Calculated properties

| Formula | Space group | Case | Functional | Result |
|---|---|---|---|---|
| Y3NiGa3Si2 | P-62m, no. 189 | (10-10) surface, slab thickness = 5.9 Å | r²SCAN | density of states within about 0.2 eV of the Fermi level 0.298 states/eV per atom |
| SrCu2Si2 | I4/mmm, no. 139 | (100) surface, slab thickness = 8.3 Å | r²SCAN | mean distance to the nearest neighbour 2.519 Å; distance between the film's outermost nuclei 6.473 Å; shortest distance between two atoms 2.344 Å |
| TiMo | Pmmn, no. 59 | (010) surface, slab thickness = 11.0 Å | HSE | density of states within about 0.2 eV of the Fermi level 0.821 states/eV per atom |
| TaW6 | R-3, no. 148 | (10-10) surface, slab thickness = 10.3 Å | EAM (force field) | surface energy 2.69 J/m2 |